Simulation summary

## MnFeGa (space group P3m1)
r2SCAN results
max. atomic moment: 3.48 μ_B
μ_0M_s: 1.75 T
spin polarization ratio at the Fermi energy (absolute value): 53 %
E(lowest non-FM order) − E(FM): 40 meV per magnetic atom

## tetragonal lithium nickel vanadate (space group P4322, no. 95)
r²SCAN+U results
remark: the magnetic order is undecided
max. atomic moment: 1.67 μ_B
μ_0M_s: 0.34 T
E(lowest non-FM order) − E(FM): 0.0 meV per magnetic atom

## orthorhombic manganese iron boride (MnFe2B4) (space group Immm, no. 71)
r2SCAN results
max. atomic moment: 2.41 μ_B
μ_0M_s: 0.00 T
spin polarization ratio at the Fermi energy (absolute value): 0.00 %
E(lowest non-FM order) − E(FM): -34 meV per magnetic atom

## monoclinic CrAsS3 (space group C2/m, no. 12)
r²SCAN+rVV10 results
max. atomic moment: 2.71 μ_B
μ_0M_s: 0.33 T
E(lowest non-FM order) − E(FM): 2 meV per magnetic atom

## monoclinic potassium manganese vanadium oxide (K2MnV4O12) (space group P21/c, no. 14)
r²SCAN+U results
remark: the magnetic order is undecided
max. atomic moment: 4.12 μ_B
μ_0M_s: 0.19 T
E(lowest non-FM order) − E(FM): 0.0 meV per magnetic atom

## V4Pd5 (space group I4/mmm)
r2SCAN results
max. atomic moment: 1.54 μ_B
μ_0M_s: 0.00 T
spin polarization ratio at the Fermi energy (absolute value): 0.00 %
E(lowest non-FM order) − E(FM): -47 meV per magnetic atom

## VSCl (space group I-4m2)
r2SCAN results
max. atomic moment: 1.73 μ_B
μ_0M_s: 0.38 T
E(lowest non-FM order) − E(FM): 28 meV per magnetic atom

## tetragonal calcium thulium manganese silicide (CaTm3Mn4Si4) (space group P4mm, no. 99)
r2SCAN results
remark: 4f moments left out
max. atomic moment: 3.54 μ_B
μ_0M_s: 0.00 T
spin polarization ratio at the Fermi energy (absolute value): 0.00 %
E(lowest non-FM order) − E(FM): -163 meV per magnetic atom

## trigonal MnPtTeO6 (space group P-31c, no. 163)
r²SCAN+U results
max. atomic moment: 4.30 μ_B
μ_0M_s: 0.00 T
E(lowest non-FM order) − E(FM): -6 meV per magnetic atom

## orthorhombic CaMoO3
r²SCAN+U+rVV10 results
max. atomic moment: 1.01 μ_B
μ_0M_s: 0.00 T
E(lowest non-FM order) − E(FM): -65 meV per magnetic atom

## orthorhombic strontium nickel nitride (Sr3Ni7N4) (space group Immm, no. 71)
PBEsol results
remark: the magnetic order is undecided
max. atomic moment: 0.19 μ_B
μ_0M_s: 0.07 T
spin polarization ratio at the Fermi energy (absolute value): 43 %
E(lowest non-FM order) − E(FM): 1 meV per magnetic atom

## rhombohedral Sc6SbO12 (space group R-3, no. 148)
r2SCAN results
max. atomic moment: 0.13 μ_B
μ_0M_s: 0.05 T
spin polarization ratio at the Fermi energy (absolute value): 95 %
E(lowest non-FM order) − E(FM): 5 meV per magnetic atom

## Sm3MnGaS7 (space group P63)
r2SCAN results
remark: 4f moments left out
max. atomic moment: 4.21 μ_B
μ_0M_s: 0.00 T
E(lowest non-FM order) − E(FM): -91 meV per magnetic atom

## trigonal titanium chromium germanide (Ti4CrGe3) (space group P-31m, no. 162)
r2SCAN results
max. atomic moment: 1.75 μ_B
μ_0M_s: 0.07 T
spin polarization ratio at the Fermi energy (absolute value): 37 %
E(lowest non-FM order) − E(FM): 38 meV per magnetic atom

## cubic Co21B6Sb2 (space group Fm-3m, no. 225)
r2SCAN results
max. atomic moment: 2.11 μ_B
μ_0M_s: 1.00 T
spin polarization ratio at the Fermi energy (absolute value): 40 %
E(lowest non-FM order) − E(FM): 24 meV per magnetic atom

## trigonal Ni2Pt7 intermetallic (space group P-31m, no. 162)
r2SCAN results
max. atomic moment: 1.26 μ_B
μ_0M_s: 0.00 T
spin polarization ratio at the Fermi energy (absolute value): 0.00 %
E(lowest non-FM order) − E(FM): -20 meV per magnetic atom

## rhombohedral Pr2Co15Ga2 intermetallic (space group R-3m, no. 166)
r2SCAN results
remark: 4f moments left out
max. atomic moment: 1.85 μ_B
μ_0M_s: 1.10 T
spin polarization ratio at the Fermi energy (absolute value): 51 %
E(lowest non-FM order) − E(FM): 118 meV per magnetic atom

## alpha-MnMoO4-type chromium vanadate
r²SCAN+U results
max. atomic moment: 2.34 μ_B
μ_0M_s: 0.00 T
E(lowest non-FM order) − E(FM): -3 meV per magnetic atom
experiment: CrVO4 (CrVO4 type, Cmcm): ordered moment = 2.1 μB (for Cr, neutron diffraction)

## trigonal iron indium sulfide (space group P-3m1, no. 164)
r²SCAN+rVV10 results
remark: the magnetic order is undecided
max. atomic moment: 3.46 μ_B
μ_0M_s: 0.00 T

## K2CeMnO4 (space group P2/c)
r²SCAN+U results
remark: the magnetic order is undecided
max. atomic moment: 4.29 μ_B
μ_0M_s: 0.00 T
E(lowest non-FM order) − E(FM): 0.0 meV per magnetic atom

## tetragonal manganese palladium antimonide (MnPd6Sb) (space group P4/mmm, no. 123)
r2SCAN results
remark: the magnetic order is undecided
max. atomic moment: 4.27 μ_B
μ_0M_s: 0.00 T
spin polarization ratio at the Fermi energy (absolute value): 0.00 %
E(lowest non-FM order) − E(FM): -7 meV per magnetic atom

## triclinic copper zinc tungsten oxide (CuZnW2O8) (space group P1, no. 1)
r²SCAN+U results
max. atomic moment: 0.74 μ_B
μ_0M_s: 0.00 T
E(lowest non-FM order) − E(FM): -2 meV per magnetic atom

## orthorhombic yttrium aluminum silicide (Y6AlSi2) (space group Immm, no. 71)
r2SCAN results
max. atomic moment: 0.04 μ_B
μ_0M_s: 0.01 T
spin polarization ratio at the Fermi energy (absolute value): 4 %

## orthorhombic Co2Ge3O8 (space group Pmn21, no. 31)
r2SCAN results
max. atomic moment: 2.56 μ_B
μ_0M_s: 0.00 T
E(lowest non-FM order) − E(FM): -7 meV per magnetic atom

## tetragonal Fe5Ni4 intermetallic (space group I4/mmm, no. 139)
r2SCAN results
max. atomic moment: 2.95 μ_B
μ_0M_s: 1.94 T
spin polarization ratio at the Fermi energy (absolute value): 58 %
E(lowest non-FM order) − E(FM): 34 meV per magnetic atom

## cubic strontium nickelate
r2SCAN results
max. atomic moment: 0.82 μ_B
μ_0M_s: 0.25 T
spin polarization ratio at the Fermi energy (absolute value): 76 %
E(lowest non-FM order) − E(FM): 38 meV per magnetic atom

## orthorhombic vanadium manganese boride (VMnB3) (space group Cmcm, no. 63)
r2SCAN results
max. atomic moment: 2.21 μ_B
μ_0M_s: 0.00 T
spin polarization ratio at the Fermi energy (absolute value): 0.00 %
E(lowest non-FM order) − E(FM): -23 meV per magnetic atom

## hexagonal Nb2Ni3Ga intermetallic (space group P63/mmc, no. 194)
r2SCAN results
max. atomic moment: 0.55 μ_B
μ_0M_s: 0.38 T
spin polarization ratio at the Fermi energy (absolute value): 42 %
E(lowest non-FM order) − E(FM): 14 meV per magnetic atom

## tetragonal CrTiSbO6 (space group P-421m, no. 113)
r²SCAN+U results
max. atomic moment: 2.41 μ_B
μ_0M_s: 0.00 T
E(lowest non-FM order) − E(FM): -12 meV per magnetic atom

## trigonal nickel tantalum oxide (Ni4Ta2O9) (space group P-3c1, no. 165)
r²SCAN+U results
max. atomic moment: 1.70 μ_B
μ_0M_s: 0.00 T
E(lowest non-FM order) − E(FM): -7 meV per magnetic atom

## quadruple perovskite TmCu3Mn4O12 (space group Im-3)
r2SCAN results
remark: 4f moments left out
max. atomic moment: 2.70 μ_B
μ_0M_s: 0.62 T
spin polarization ratio at the Fermi energy (absolute value): 100 %
E(lowest non-FM order) − E(FM): -88 meV per magnetic atom

## triclinic Fe5(PO4)4 (space group P-1, no. 2)
r²SCAN+U results
max. atomic moment: 4.01 μ_B
μ_0M_s: 0.00 T
E(lowest non-FM order) − E(FM): -8 meV per magnetic atom